Relaxed structures from a DFT study of cyclo[CCH2CH2CHCHCH2CH2CH] adsorbed on Rh(100)

They can include metastable forms and reference structures, such as a clean host or a free molecule. Learned potentials proposed many of the starting structures, and made any amorphous part.

A slab (C8H11Rh80), relaxed in rev-vdW-DF2 with the first 48 atoms held:
99
Lattice="10.7803 0 0 0 10.7803 0 0 0 25" pbc="T T F"
Rh 0 0 6
Rh 2.695 0 6
Rh 5.39 0 6
Rh 8.085 0 6
Rh 0 2.695 6
Rh 2.695 2.695 6
Rh 5.39 2.695 6
Rh 8.085 2.695 6
Rh 0 5.39 6
Rh 2.695 5.39 6
Rh 5.39 5.39 6
Rh 8.085 5.39 6
Rh 0 8.085 6
Rh 2.695 8.085 6
Rh 5.39 8.085 6
Rh 8.085 8.085 6
Rh 1.347 1.347 7.906
Rh 4.043 1.347 7.906
Rh 6.738 1.347 7.906
Rh 9.433 1.347 7.906
Rh 1.347 4.043 7.906
Rh 4.043 4.043 7.906
Rh 6.738 4.043 7.906
Rh 9.433 4.043 7.906
Rh 1.347 6.738 7.906
Rh 4.043 6.738 7.906
Rh 6.738 6.738 7.906
Rh 9.433 6.738 7.906
Rh 1.347 9.433 7.906
Rh 4.043 9.433 7.906
Rh 6.738 9.433 7.906
Rh 9.433 9.433 7.906
Rh 0 0 9.811
Rh 2.695 0 9.811
Rh 5.39 0 9.811
Rh 8.085 0 9.811
Rh 0 2.695 9.811
Rh 2.695 2.695 9.811
Rh 5.39 2.695 9.811
Rh 8.085 2.695 9.811
Rh 0 5.39 9.811
Rh 2.695 5.39 9.811
Rh 5.39 5.39 9.811
Rh 8.085 5.39 9.811
Rh 0 8.085 9.811
Rh 2.695 8.085 9.811
Rh 5.39 8.085 9.811
Rh 8.085 8.085 9.811
Rh 6.734 1.348 11.723
Rh 9.431 1.348 11.723
Rh 1.357 1.362 11.747
Rh 4.034 1.357 11.747
Rh 1.358 4.028 11.747
Rh 6.725 4.038 11.726
Rh 9.433 4.033 11.729
Rh 1.349 6.736 11.729
Rh 4.048 6.75 11.715
Rh 6.736 6.739 11.72
Rh 9.441 6.727 11.731
Rh 1.351 9.445 11.736
Rh 4.033 9.445 11.734
Rh 6.738 9.431 11.716
Rh 9.435 9.431 11.724
Rh 4.03 4.034 11.753
Rh 8.083 0.003 13.546
Rh 10.753 0.006 13.541
Rh 8.091 2.688 13.547
Rh 5.391 5.409 13.544
Rh 8.056 5.391 13.541
Rh 2.698 8.071 13.547
Rh 5.388 8.082 13.549
Rh 8.082 8.085 13.549
Rh 10.778 8.102 13.548
Rh 5.412 10.763 13.538
Rh 0.013 2.725 13.595
Rh 5.429 2.701 13.557
Rh 2.645 5.39 13.601
Rh 10.716 5.434 13.601
Rh 2.69 10.738 13.596
Rh 2.776 2.689 13.935
C 2.075 4.218 15.12
C 0.68 3.783 15.309
H 2.774 0.254 15.512
H 10.741 4.67 15.471
C 2.504 1.359 15.626
H 4.626 1.645 15.738
H 0.474 0.779 15.854
C 3.665 2.171 15.85
H 3.713 5.298 15.999
C 2.948 4.566 16.32
C 1.181 1.466 16.368
C 0.488 2.841 16.509
H 10.192 2.667 16.667
C 3.673 3.31 16.851
H 4.714 3.561 17.101
H 2.343 5.063 17.099
H 1.323 1.042 17.382
H 0.856 3.357 17.416
H 3.196 2.961 17.785

A slab (C8H11Rh80), relaxed in rev-vdW-DF2 with the first 48 atoms held:
99
Lattice="10.7803 0 0 0 10.7803 0 0 0 25" pbc="T T F"
Rh 0 0 6
Rh 2.695 0 6
Rh 5.39 0 6
Rh 8.085 0 6
Rh 0 2.695 6
Rh 2.695 2.695 6
Rh 5.39 2.695 6
Rh 8.085 2.695 6
Rh 0 5.39 6
Rh 2.695 5.39 6
Rh 5.39 5.39 6
Rh 8.085 5.39 6
Rh 0 8.085 6
Rh 2.695 8.085 6
Rh 5.39 8.085 6
Rh 8.085 8.085 6
Rh 1.347 1.347 7.906
Rh 4.043 1.347 7.906
Rh 6.738 1.347 7.906
Rh 9.433 1.347 7.906
Rh 1.347 4.043 7.906
Rh 4.043 4.043 7.906
Rh 6.738 4.043 7.906
Rh 9.433 4.043 7.906
Rh 1.347 6.738 7.906
Rh 4.043 6.738 7.906
Rh 6.738 6.738 7.906
Rh 9.433 6.738 7.906
Rh 1.347 9.433 7.906
Rh 4.043 9.433 7.906
Rh 6.738 9.433 7.906
Rh 9.433 9.433 7.906
Rh 0 0 9.811
Rh 2.695 0 9.811
Rh 5.39 0 9.811
Rh 8.085 0 9.811
Rh 0 2.695 9.811
Rh 2.695 2.695 9.811
Rh 5.39 2.695 9.811
Rh 8.085 2.695 9.811
Rh 0 5.39 9.811
Rh 2.695 5.39 9.811
Rh 5.39 5.39 9.811
Rh 8.085 5.39 9.811
Rh 0 8.085 9.811
Rh 2.695 8.085 9.811
Rh 5.39 8.085 9.811
Rh 8.085 8.085 9.811
Rh 4.019 1.332 11.74
Rh 1.34 1.35 11.748
Rh 6.729 1.351 11.726
Rh 1.348 4.046 11.717
Rh 4.04 4.038 11.717
Rh 6.734 4.042 11.715
Rh 9.431 4.046 11.713
Rh 1.35 6.736 11.719
Rh 4.049 6.735 11.709
Rh 6.742 6.742 11.715
Rh 9.447 6.751 11.732
Rh 4.045 9.43 11.723
Rh 6.753 9.449 11.737
Rh 9.438 9.434 11.739
Rh 9.445 1.322 11.772
Rh 1.329 9.451 11.78
Rh 2.703 2.727 13.547
Rh 5.375 2.701 13.549
Rh 8.039 2.762 13.541
Rh 0.004 5.368 13.543
Rh 2.698 5.383 13.545
Rh 5.391 5.39 13.545
Rh 8.081 5.409 13.544
Rh 2.741 8.037 13.522
Rh 5.397 8.08 13.548
Rh 8.064 8.061 13.549
Rh 2.743 0.021 13.602
Rh 10.737 2.728 13.611
Rh 10.761 8.006 13.601
Rh 5.385 10.776 13.552
Rh 8.039 10.755 13.606
Rh 0.024 10.738 13.918
H 8.256 1.22 15.05
C 10.398 1.598 15.2
C 9.278 0.711 15.36
H 0.708 8.247 15.38
H 2.376 9.804 15.384
C 0.294 9.309 15.524
C 1.371 10.282 15.582
H 1.309 2.634 16.005
H 9.193 8.532 16.125
C 0.608 1.843 16.322
C 9.898 9.299 16.488
C 9.148 10.64 16.617
C 1.416 0.569 16.668
H 2.466 0.845 16.845
H 8.085 10.437 16.812
H 0.074 2.234 17.207
H 9.522 0.435 17.482
H 10.245 8.956 17.482
H 1.042 0.125 17.608

A slab (C8H11Rh80), relaxed in rev-vdW-DF2 with the first 48 atoms held:
99
Lattice="10.7803 0 0 0 10.7803 0 0 0 25" pbc="T T F"
Rh 0 0 6
Rh 2.695 0 6
Rh 5.39 0 6
Rh 8.085 0 6
Rh 0 2.695 6
Rh 2.695 2.695 6
Rh 5.39 2.695 6
Rh 8.085 2.695 6
Rh 0 5.39 6
Rh 2.695 5.39 6
Rh 5.39 5.39 6
Rh 8.085 5.39 6
Rh 0 8.085 6
Rh 2.695 8.085 6
Rh 5.39 8.085 6
Rh 8.085 8.085 6
Rh 1.347 1.347 7.906
Rh 4.043 1.347 7.906
Rh 6.738 1.347 7.906
Rh 9.433 1.347 7.906
Rh 1.347 4.043 7.906
Rh 4.043 4.043 7.906
Rh 6.738 4.043 7.906
Rh 9.433 4.043 7.906
Rh 1.347 6.738 7.906
Rh 4.043 6.738 7.906
Rh 6.738 6.738 7.906
Rh 9.433 6.738 7.906
Rh 1.347 9.433 7.906
Rh 4.043 9.433 7.906
Rh 6.738 9.433 7.906
Rh 9.433 9.433 7.906
Rh 0 0 9.811
Rh 2.695 0 9.811
Rh 5.39 0 9.811
Rh 8.085 0 9.811
Rh 0 2.695 9.811
Rh 2.695 2.695 9.811
Rh 5.39 2.695 9.811
Rh 8.085 2.695 9.811
Rh 0 5.39 9.811
Rh 2.695 5.39 9.811
Rh 5.39 5.39 9.811
Rh 8.085 5.39 9.811
Rh 0 8.085 9.811
Rh 2.695 8.085 9.811
Rh 5.39 8.085 9.811
Rh 8.085 8.085 9.811
Rh 1.347 1.349 11.718
Rh 4.051 1.338 11.733
Rh 6.728 1.343 11.734
Rh 9.421 1.343 11.723
Rh 1.343 4.044 11.713
Rh 4.039 4.042 11.715
Rh 9.433 4.045 11.718
Rh 6.733 4.052 11.723
Rh 1.361 6.75 11.735
Rh 4.054 6.747 11.746
Rh 9.444 6.735 11.715
Rh 6.731 6.756 11.747
Rh 1.357 9.428 11.73
Rh 4.049 9.422 11.748
Rh 9.425 9.43 11.726
Rh 6.708 9.435 11.763
Rh 0.009 0.004 13.538
Rh 2.671 0.023 13.532
Rh 2.696 2.698 13.546
Rh 5.389 2.713 13.537
Rh 8.089 2.72 13.543
Rh 10.779 2.698 13.548
Rh 5.398 5.346 13.547
Rh 2.674 5.367 13.535
Rh 8.107 5.39 13.54
Rh 10.777 5.394 13.547
Rh 10.767 8.083 13.548
Rh 8.154 0.051 13.596
Rh 2.671 8.097 13.588
Rh 8.088 8.119 13.61
Rh 5.401 0.019 13.688
Rh 5.408 7.979 13.934
C 6.922 8.675 15.149
H 4.527 0.274 15.249
C 6.62 10.109 15.292
H 4.346 6.018 15.65
H 3.102 8.002 15.59
H 7.488 10.752 15.626
C 4.208 8.161 15.72
C 4.953 6.934 15.772
C 5.335 10.506 15.982
H 6.659 5.786 16.312
H 8.231 7.483 16.401
C 7.206 7.89 16.435
C 6.197 6.741 16.61
C 4.499 9.372 16.602
H 5.492 0.556 16.688
H 3.537 9.808 16.915
H 7.181 8.583 17.294
H 5.006 9.037 17.523
H 5.912 6.632 17.675

A slab (C8H11Rh80), relaxed in rev-vdW-DF2 with the first 48 atoms held:
99
Lattice="10.7803 0 0 0 10.7803 0 0 0 25" pbc="T T F"
Rh 0 0 6
Rh 2.695 0 6
Rh 5.39 0 6
Rh 8.085 0 6
Rh 0 2.695 6
Rh 2.695 2.695 6
Rh 5.39 2.695 6
Rh 8.085 2.695 6
Rh 0 5.39 6
Rh 2.695 5.39 6
Rh 5.39 5.39 6
Rh 8.085 5.39 6
Rh 0 8.085 6
Rh 2.695 8.085 6
Rh 5.39 8.085 6
Rh 8.085 8.085 6
Rh 1.347 1.347 7.906
Rh 4.043 1.347 7.906
Rh 6.738 1.347 7.906
Rh 9.433 1.347 7.906
Rh 1.347 4.043 7.906
Rh 4.043 4.043 7.906
Rh 6.738 4.043 7.906
Rh 9.433 4.043 7.906
Rh 1.347 6.738 7.906
Rh 4.043 6.738 7.906
Rh 6.738 6.738 7.906
Rh 9.433 6.738 7.906
Rh 1.347 9.433 7.906
Rh 4.043 9.433 7.906
Rh 6.738 9.433 7.906
Rh 9.433 9.433 7.906
Rh 0 0 9.811
Rh 2.695 0 9.811
Rh 5.39 0 9.811
Rh 8.085 0 9.811
Rh 0 2.695 9.811
Rh 2.695 2.695 9.811
Rh 5.39 2.695 9.811
Rh 8.085 2.695 9.811
Rh 0 5.39 9.811
Rh 2.695 5.39 9.811
Rh 5.39 5.39 9.811
Rh 8.085 5.39 9.811
Rh 0 8.085 9.811
Rh 2.695 8.085 9.811
Rh 5.39 8.085 9.811
Rh 8.085 8.085 9.811
Rh 4.045 1.341 11.716
Rh 6.741 1.347 11.716
Rh 1.346 1.35 11.722
Rh 9.437 1.357 11.723
Rh 6.744 4.042 11.73
Rh 4.044 4.058 11.748
Rh 9.442 4.051 11.741
Rh 4.042 6.736 11.731
Rh 6.723 6.719 11.744
Rh 9.434 6.727 11.734
Rh 1.345 9.442 11.723
Rh 4.023 9.42 11.742
Rh 6.731 9.431 11.715
Rh 9.427 9.437 11.71
Rh 1.349 4.051 11.755
Rh 1.364 6.726 11.768
Rh 8.083 -0.001 13.547
Rh 10.774 0.012 13.545
Rh 5.418 2.641 13.534
Rh 8.071 8.089 13.544
Rh 10.719 8.13 13.52
Rh 5.392 10.767 13.548
Rh 2.689 0.032 13.551
Rh 2.727 2.688 13.599
Rh 8.089 2.693 13.55
Rh 10.765 2.683 13.555
Rh 5.433 5.411 13.597
Rh 8.096 5.388 13.563
Rh 2.709 8.146 13.587
Rh 5.41 8.106 13.552
Rh 0.027 5.426 13.655
Rh 2.712 5.471 13.828
C 2.817 3.86 15.196
H 4.962 4.215 15.199
H 1.737 7.834 15.191
C 2.063 6.737 15.412
C 3.955 4.687 15.464
C 0.781 5.993 15.607
H 0.998 2.876 15.726
H 10.707 6.66 15.842
C 1.694 3.617 16.18
H 3.804 7.655 16.227
C 3.132 6.83 16.512
C 0.847 4.845 16.602
C 3.98 5.561 16.705
H 10.605 4.495 16.814
H 5.017 5.843 16.938
H 2.111 3.119 17.076
H 2.651 7.13 17.462
H 3.613 4.966 17.561
H 1.24 5.249 17.555

A slab (C8H11Rh80), relaxed in rev-vdW-DF2 with the first 48 atoms held:
99
Lattice="10.7803 0 0 0 10.7803 0 0 0 25" pbc="T T F"
Rh 0 0 6
Rh 2.695 0 6
Rh 5.39 0 6
Rh 8.085 0 6
Rh 0 2.695 6
Rh 2.695 2.695 6
Rh 5.39 2.695 6
Rh 8.085 2.695 6
Rh 0 5.39 6
Rh 2.695 5.39 6
Rh 5.39 5.39 6
Rh 8.085 5.39 6
Rh 0 8.085 6
Rh 2.695 8.085 6
Rh 5.39 8.085 6
Rh 8.085 8.085 6
Rh 1.347 1.347 7.906
Rh 4.043 1.347 7.906
Rh 6.738 1.347 7.906
Rh 9.433 1.347 7.906
Rh 1.347 4.043 7.906
Rh 4.043 4.043 7.906
Rh 6.738 4.043 7.906
Rh 9.433 4.043 7.906
Rh 1.347 6.738 7.906
Rh 4.043 6.738 7.906
Rh 6.738 6.738 7.906
Rh 9.433 6.738 7.906
Rh 1.347 9.433 7.906
Rh 4.043 9.433 7.906
Rh 6.738 9.433 7.906
Rh 9.433 9.433 7.906
Rh 0 0 9.811
Rh 2.695 0 9.811
Rh 5.39 0 9.811
Rh 8.085 0 9.811
Rh 0 2.695 9.811
Rh 2.695 2.695 9.811
Rh 5.39 2.695 9.811
Rh 8.085 2.695 9.811
Rh 0 5.39 9.811
Rh 2.695 5.39 9.811
Rh 5.39 5.39 9.811
Rh 8.085 5.39 9.811
Rh 0 8.085 9.811
Rh 2.695 8.085 9.811
Rh 5.39 8.085 9.811
Rh 8.085 8.085 9.811
Rh 4.039 1.342 11.726
Rh 6.73 1.349 11.719
Rh 1.344 1.352 11.729
Rh 9.431 1.355 11.722
Rh 1.335 4.049 11.736
Rh 4.049 4.03 11.723
Rh 9.441 4.049 11.736
Rh 6.751 4.055 11.742
Rh 1.34 6.742 11.725
Rh 4.034 6.737 11.743
Rh 6.731 6.734 11.748
Rh 9.421 6.731 11.735
Rh 1.348 9.43 11.742
Rh 4.032 9.429 11.739
Rh 6.732 9.425 11.734
Rh 9.433 9.438 11.726
Rh 8.081 0.021 13.542
Rh 10.776 0.022 13.546
Rh 2.701 2.68 13.545
Rh 8.091 2.679 13.548
Rh 2.693 -0.001 13.559
Rh 5.383 -0.001 13.554
Rh -0.001 2.699 13.555
Rh 5.389 2.693 13.552
Rh 8.07 5.346 13.588
Rh 2.678 5.357 13.594
Rh 5.371 5.383 13.554
Rh 2.62 8.076 13.647
Rh 5.36 8.086 13.557
Rh 8.036 8.133 13.577
Rh 10.714 8.09 13.583
Rh 0.026 5.458 13.764
C 1.564 5.843 15.185
C 9.789 7.537 15.423
H 8.72 7.951 15.426
H 8.661 5.706 15.475
C 9.745 6.049 15.515
C 2.009 7.227 15.492
H 3.078 7.162 15.811
H 1.208 3.903 16.057
H 10.484 9.428 16.108
C 1.138 4.964 16.343
C 10.582 8.372 16.416
C 1.296 8.024 16.588
C 10.435 5.316 16.676
H 1.857 8.958 16.748
H 9.885 4.386 16.878
H 1.794 5.119 17.22
H 10.092 8.309 17.409
H 1.423 7.438 17.519
H 10.376 5.931 17.592
